First-principles data

- Pb$_{4}$SiS$_{6}$ in Cc: DD-r2SCANH with spin-orbit coupling excess of the least direct gap over the band gap by DD-r2SCANH 0.24 eV
- beta-Al$_{2}$TiO$_{5}$ in Cmcm: DD-r2SCANH excess of the least direct gap over the band gap by DD-r2SCANH 0.25 eV
- Sc$_{2}$HfO$_{5}$ in Cmcm: DD-r2SCANH with spin-orbit coupling excess of the least direct gap over the band gap by DD-r2SCANH 0.05 eV
- CuGaSeS in I2$_{1}$2$_{1}$2$_{1}$: DD-r2SCANH with spin-orbit coupling excess of the least direct gap over the band gap by DD-r2SCANH 0.00 eV
- Ca3Al3NbSi2O14 in P321: DD-r2SCANH with spin-orbit coupling excess of the least direct gap over the band gap by DD-r2SCANH 0.10 eV
- SrLaMgTaO$_{6}$ in Pc: DD-r2SCANH with spin-orbit coupling excess of the least direct gap over the band gap by DD-r2SCANH 0.00 eV
- Y$_{2}$O$_{2}$(O$_{2}$) in C2/m: DD-r2SCANH with spin-orbit coupling excess of the least direct gap over the band gap by DD-r2SCANH 0.15 eV
- Pb$_{2}$ZrTiO$_{6}$ in P4mm: DD-r2SCANH with spin-orbit coupling excess of the least direct gap over the band gap by DD-r2SCANH 0.47 eV
- MgZnGe$_{2}$As$_{4}$ in I$\bar{4}$: DD-r2SCANH with spin-orbit coupling excess of the least direct gap over the band gap by DD-r2SCANH 0.00 eV
- RbLiCdTe$_{2}$ in I$\bar{4}$m2: DD-r2SCANH with spin-orbit coupling excess of the least direct gap over the band gap by DD-r2SCANH 0.00 eV
- elpasolite K$_{2}$NaInF$_{6}$: DD-r2SCANH with spin-orbit coupling excess of the least direct gap over the band gap by DD-r2SCANH 0.00 eV
- Mg$_{2}$HgS$_{3}$ in Cmc2$_{1}$: DD-r2SCANH with spin-orbit coupling excess of the least direct gap over the band gap by DD-r2SCANH 0.00 eV
- CaCu$_{2}$O$_{4}$ in I4$_{1}$/a: DD-r2SCANH with spin-orbit coupling excess of the least direct gap over the band gap by DD-r2SCANH 0.04 eV
- 1T-HfS$_{2}$ in P$\bar{3}$m1: DD-r2SCANH with spin-orbit coupling excess of the least direct gap over the band gap by DD-r2SCANH 1.01 eV
- MgZnSiTe4 in I-4: DD-r2SCANH with spin-orbit coupling excess of the least direct gap over the band gap by DD-r2SCANH 0.32 eV
- Lu$_{3}$ScO$_{6}$ in R$\bar{3}$: DD-r2SCANH with spin-orbit coupling excess of the least direct gap over the band gap by DD-r2SCANH 0.00 eV